Computed values

Sc-doped wurtzite GaN with Sc on 33.3% of cation sites, (0001) thin film under +3% biaxial strain, one quasirandom Ga$_{32}$Sc$_{16}$N$_{48}$ supercell
functional: GGA-PBEsol
remark: not checked against measurements
lattice constant a: 3.398 Å
lattice constant c: 5.008 Å

wurtzite GaN with 4.17% Ca and 4.17% Zr on the cation sublattice, zero stress, one Ga$_{44}$Ca$_2$Zr$_2$N$_{48}$ special quasirandom structure (SQS)
functional: HSE
remark: not checked against measurements
lattice constant a: 3.228 Å
lattice constant c: 5.208 Å

bulk hcp Re, stress-free
functional: r2SCAN+rVV10
remark: not checked against measurements
lattice constant a: 2.756 Å
lattice constant c: 4.456 Å

Pca21-phase Hf$_{0.5}$Zr$_{0.5}$O$_2$ doped with 3.12% La and 3.12% Sc (cation-site basis) and containing 1.56% compensating O vacancies (O-site basis), zero stress, one Hf$_{15}$Zr$_{15}$LaScO$_{63}$ special quasirandom structure (SQS)
functional: GGA-PBEsol
remark: not checked against measurements
lattice constant a: 5.249 Å
lattice constant b: 5.041 Å
lattice constant c: 5.079 Å